crystal	space group	method	remark	result
Sc2ZrGa	P4/mmm	r2SCAN meta-GGA	doubtful	Drude plasma energy (along c) 2.672 eV
Zn3Ga2O6	R3m	PET-OMat-S (machine-learned potential)	-	volume 11.6 Å³ per atom